DFT (PBEsol) predicts that the (100) face of MnP-type PtGe (Pnma, no. 62) (film thickness 5.7 Å) has a specific surface energy of 1.53 J/m².

PBE+D3(BJ) predicts that the (110) face of cubic NaKSe (F-43m, no. 216) (film thickness 10.3 Å) (remark: doubtful: it includes the strain energy of another functional's geometry) has a specific surface energy of 0.36 J/m².